Computed values

Al(CH<sub>3</sub>CH(CH<sub>2</sub>)CH<sub>3</sub>)Br* → Al(CH<sub>3</sub>CH(CH<sub>2</sub>)CH<sub>3</sub>)* + Br* on Al-terminated Al<sub>3</sub>Ti(110) / rev-vdW-DF2 / r(Al···Br) of the scissile bond in the transition structure 3.27 Å / rigid-slab imaginary frequency at the first-order saddle point, given as a positive number 33 1/cm / net adsorbate charge at the transition state from Bader analysis -0.76 e / ZPVE correction to the forward barrier height 0.00 eV
the reaction Al(CH3)Br2* → Al(CH3)Br* + Br* on Al-terminated Al3Ta(110) / rev-vdW-DF2 / r(Al···Br) of the scissile bond in the transition structure 4.94 Å / rigid-slab imaginary frequency at the first-order saddle point, given as a positive number 14 1/cm / net adsorbate charge at the transition state from Bader analysis -1.05 e / ZPVE correction to the forward barrier height -0.01 eV
the reaction AlBrI3* → AlI3* + Br* on Al/Sc-terminated Al3Sc(111) / rev-vdW-DF2 (remark: a lower path, on which other bonds change too, may exist) / r(Al···Br) of the scissile bond in the transition structure 4.14 Å / rigid-slab imaginary frequency at the first-order saddle point, given as a positive number 12 1/cm / net adsorbate charge at the transition state from Bader analysis -0.90 e / ZPVE correction to the forward barrier height -0.02 eV
formation of Al(N(CH<sub>3</sub>)<sub>2</sub>)Br* and Br* from Al(N(CH<sub>3</sub>)<sub>2</sub>)Br<sub>2</sub>* on the Al-terminated (110) facet of γ-phase TiAl / rev-vdW-DF2 / r(Al···Br) of the scissile bond in the transition structure 3.38 Å / rigid-slab imaginary frequency at the first-order saddle point, given as a positive number 30 1/cm / net adsorbate charge at the transition state from Bader analysis -1.39 e / ZPVE correction to the forward barrier height -0.01 eV
the reaction Al(CH3)2Br* → Al(CH3)2* + Br* on Mo(110) / rev-vdW-DF2 (remark: an earlier saddle may be higher; a reactant or product has no intact minimum) / r(Al···Br) of the scissile bond in the transition structure 3.70 Å / rigid-slab imaginary frequency at the first-order saddle point, given as a positive number 61 1/cm / net adsorbate charge at the transition state from Bader analysis -0.38 e
AlBr<sub>3</sub>(ads) → AlBr<sub>2</sub>(ads) + Br(ads) on the W(110) surface / rev-vdW-DF2 / r(Al···Br) of the scissile bond in the transition structure 2.56 Å / rigid-slab imaginary frequency at the first-order saddle point, given as a positive number 24 1/cm / net adsorbate charge at the transition state from Bader analysis -0.32 e / ZPVE correction to the forward barrier height -0.01 eV